Calculated properties

Calculations on one S atom on free-standing graphene with a four-atom hole (one C and its three neighbours) with HSE06-D3(BJ) on r²SCAN+rVV10 geometries (remark: r2SCAN+rVV10 missed the one such barrier measured; bonds of the sheet break open; only between two bound sites, not for getting free; leaving the opening costs more; partly strain, at r2SCAN+rVV10's lattice constant) yield an activation energy for crossing the sheet from the site where it lands of 0.05 eV.
With r²SCAN, we obtain for Mo5Si3 (space group I4/mcm, No. 140) (W5Si3-type phase, stretched in the [110] direction under uniaxial stress conditions) (remark: not checked against measurements; approximate; only a few wavevectors were tested) an ideal strength (true stress, limited by elastic instability) of 25.5 GPa and a tensile engineering strain at first instability of 11.4 %.
Calculations on the gas-phase dissociation BMe3(OMe2)⁺ → BMe3⁺ + Me2O with ωB97M-V//ωB97X-D3(BJ) (remark: not checked against measurements) yield a ΔE_diss(0 K) of 1.68 eV.
Calculations on a bilayer of ZrSSe (S-Zr-Se from the bottom) in AbC AcB stacking (stacking written from the bottom layer up, anion sites capitalized) with optB86b-vdW (remark: not checked against measurements) yield a VBM relative to the vacuum level above of -5.930 eV and an energy of the conduction band bottom with the top-side vacuum level set to zero of -5.351 eV.
With HSE06, we obtain for a pair made of boron replacing aluminum and carbon replacing nitrogen in 2H-AlN (charge 0, spin 1/2, about C1 symmetry, nucleus: C with 1 B at 1.65 Å and 3 Al at 2.00 to 2.10 Å, part of the defect and with the most spin) a ¹³C hyperfine tensor eigenvalue with the smallest absolute value of -21.5 MHz, an A(¹³C) principal value (second largest in magnitude) of -22.5 MHz, a ¹³C hyperfine principal value Azz (largest in magnitude) of 145 MHz and a core spin-polarisation contribution to the ¹³C Fermi contact term of -62.3 MHz.
With RPBE//rev-vdW-DF2, we obtain for the reaction CH2N* → HCN* + H* on Al-terminated D023-ZrAl3(110) a reaction barrier measured from the adsorbed reactant of 1.38 eV.
Calculations on a free-standing 3.99 nm thick (110) film of Nb (space group Im-3m) (17 atomic layers, 300 K, current along [1-1-1]) with PBEsol on rescaled r²SCAN geometries (remark: not checked against measurements; a lower magnetic state may have been missed) yield a Sharvin conductance per width GSh/W at a Fermi-level offset of -0.2 eV of 86.3 G₀/nm, a Sharvin conductance per width GSh/W at a Fermi-level offset of -0.1 eV of 83.6 G₀/nm, a Sharvin conductance per width GSh/W at a Fermi-level offset of +0.1 eV of 73.6 G₀/nm and a Sharvin conductance per width GSh/W at a Fermi-level offset of +0.2 eV of 68.6 G₀/nm.
Calculations on a shorted capacitor of wurtzite AlN (0001) between Ni-ended NiSi2(001) electrodes (8 cation planes thick, fluorite-type NiSi2 strained to fit the film, abrupt single-domain model, polarized from bottom to top, with one N vacancy in the outermost layer at the bottom interface, one per 75 Å², neutral cell, planes counted from the interface that the polarization points away from) with r²SCAN+rVV10 (remark: not checked against measurements; an electrode reconstructed) yield an average cation charge from Bader analysis in cation layer 1 of 2.33 e, an average cation charge from Bader analysis in cation layer 2 of 2.39 e, an average cation charge from Bader analysis in cation layer 3 of 2.40 e, an average cation charge from Bader analysis in cation layer 4 of 2.39 e, an average cation charge from Bader analysis in cation layer 5 of 2.40 e and an average cation charge from Bader analysis in cation layer 6 of 2.40 e.